First-principles data

## orthorhombic SnMgAsP (I2_12_12_1), same cell size and shape as MgGeAsP
r2SCAN results
average nearest-neighbor distance: 2.459 Å
avg. NN distance at the Sn site (4 neighbors): 2.486 Å

## tetragonal cadmium thiogallate (CdGa2S4) (I-4), same cell size and shape as ZnGa2S4
r2SCAN results
average nearest-neighbor distance: 2.292 Å
avg. NN distance at the Cd site (4 neighbors): 2.486 Å